Calculated properties

Within r²SCAN, the (10-10) surface of CaScSe2 (R-3m) (3.4 Å film) is found to have a surface energy of 0.96 J/m². Within GGA-PBEsol, a thin film exposing the (001) face of MgZrSb (~7 Å thick, indexed on the ordered crystal's axes) is found to have a computed band gap of 0.00 eV. An ultrathin sheet of monoclinic HgIrCl$_6$ (C2) (1 layer thick) was studied in vdW-DF-cx (remark: doubtful: the average over energy may be far from the value at the Fermi level itself, and can even change the other way), where its density of states within about 0.2 eV of the Fermi level equals 0.839 states/eV per atom. monoclinic LaCoAs$_2$ (C2/m) was studied in GGA-PBEsol, where its density of states within about 0.4 eV of the Fermi level equals 0.689 states/eV per atom, its spin polarisation near the Fermi level equals 12.18 % and its largest spin moment on one atom equals 0.556 μB. An ultrathin sheet of monoclinic WMoS$_3$Se (Cm) (2 layers thick) was studied in GW (G0W0@r²SCAN), where its computed smallest direct gap equals 1.904 eV. The (010) surface of ZrTiN2 (C2/m) (7.8 Å film) was studied in PET-OMAD-S (machine-learned potential), where its surface energy equals 2.81 J/m². rhombohedral Mo$_2$Cr$_3$Fe (R$\bar{3}$m) was studied in HSE12s, where its density of states within about 0.4 eV of the Fermi level equals 0.629 states/eV per atom. The (001) surface of PtNi2 (I41/amd) (16.5 Å film) was studied in GGA-PBEsol, where its density of states within about 0.2 eV of the Fermi level equals 1.531 states/eV per atom, its spin polarisation near the Fermi level equals -62.57 % and its largest spin moment on one atom equals 0.791 μB.